First-principles data

Crystal, Symmetry, Functional, Remark, Result
BeAl3ZrN5, R3m, r²SCAN, -, calculated electronic band gap 2.28 eV
NaNbB3H, Cmcm, r²SCAN, -, bulk modulus 56 GPa
C2CrKO6, "R-3, no. 148", r²SCAN, the magnetic order is undecided, magnetic moment per atom 0.30 μ_B/atom
Fe5Sb4, "P63/mmc, no. 194", r²SCAN, -, magnetic moment per atom 1.42 μ_B/atom
Be4NaP3, "P-3m1, no. 164", r²SCAN, -, calculated density 2.16 g cm⁻³; E_compound − E_competing phases 29 meV/atom; cohesive energy (E_coh) 3.70 eV atom⁻¹
BaK4O3, "Imm2, no. 44", HSE06, -, calculated electronic band gap 2.75 eV
Rb2Se4Te, "Cmcm, no. 63", r2SCAN+rVV10, -, magnetic moment per atom 0.00 μ_B/atom
Co5I12Na2, "P2/m, no. 10", r2SCAN+U, -, formation energy -0.52 eV atom⁻¹